Simulation summary

| Formula | Symmetry | Case | lab value | Theory | Remark | Computed band gap Eg [eV] |
|---|---|---|---|---|---|---|
| orthorhombic SnCdS2 | Amm2, No. 38 | lattice parameters set to PbSnS2 values | - | LDA (VWN) | - | 0.00 |
| L12 SnPd3 | - | (111)-plane biaxial strain: +1.5%, cell clamped out of plane | - | HSE06 | - | 0.00 |
| orthorhombic CdZnLi2Rb2Se4 | C222, No. 21 | - | - | evGW0@PBEsol | - | 3.04 |
| trigonal Cd2MgS3 | P3m1, No. 156 | -1% (0001) biaxial strain | - | HSE06 | - | 2.54 |
| tetragonal InAgTiZr | P4mm, No. 99 | lattice parameters set to ZrTiCuIn values | - | HSEsol | - | 0.00 |
| SnGeSi | P3m1 | - | - | PBEsol | - | 0.00 |
| tetragonal In4GeSb2S | I-42m, No. 121 | - | - | HSE06 | - | 0.25 |
| MgSnO3 | C2/m | - | MgSnO3 (phase not stated): optical gap 3.38 eV (film, direct allowed, spray-deposited from 1:1 Mg:Sn solution, annealed at 500 C, Tauc plot) | r2SCANh | - | 3.74 |
| monoclinic GaAgP2Se6 | C2, No. 5 | - | GaAgP2Se6 (β, trigonal): band gap 1.91 eV | rVV10 | doubtful: the gap is so narrow that the bands may be crossed or inverted | 0.12 |
| Mn2PtGe | P4/mmm | -2.4% uniaxial strain along [100] | - | HSE06 | - | 0.00 |
| monoclinic AlGaInYP4 | Pm, No. 6 | - | - | DD-r2SCANH | - | 1.94 |
| ZrFeRhGa | F-43m | at 3 GPa | - | HSE06 | - | 0.87 |
| hexagonal CoMoSi | P-62m, No. 189 | - | - | SCAN | - | 0.00 |
| tetragonal ordered CdSe0.5Te0.5 | P-4m2, No. 115 | - | - | PBEsol | - | 0.37 |
| hexagonal Ti3WC4 | P-6m2, No. 187 | - | - | HSE06 | - | 0.00 |
| trigonal Hg2Mg2Se3Te | P3m1, No. 156 | +2% (0001) biaxial strain | - | r2SCAN+D4 | - | 0.39 |
| double perovskite HoBa2SbO6 | - | -3% (001) biaxial strain | - | HSE06 | not the ground state | 5.68 |
| rhombohedral MgSiN2 | R-3m, No. 166 | lattice parameters set to MgCN2 values | unstrained MgSiN2 (Pna21): band gap 5.6 eV (X-ray emission and absorption) | revTPSS | - | 0.00 |
| trigonal MoTiW2S8 | P3m1, No. 156 | - | - | rev-vdW-DF2 | - | 0.00 |
| orthorhombic CdGePAs | I2_12_12_1, No. 24 | - | - | HSE06 | - | 1.06 |
| trigonal TaVCSe2 | P3m1, No. 156 | -0.75% (11-20) biaxial strain | - | PBEsol+DMFT | - | 0.00 |
| ScCuO2 | C2/m | - | ScCuO2 (phase not stated): optical gap 3.3 eV | MS-B86bl | - | 2.41 |
| rhombohedral Ga5In2P7 | R3m, No. 160 | - | - | r2SCAN | - | 1.39 |
| monoclinic HgTi2Cl4 | C2/m, No. 12 | - | - | HSE06+D3(BJ) | - | 0.62 |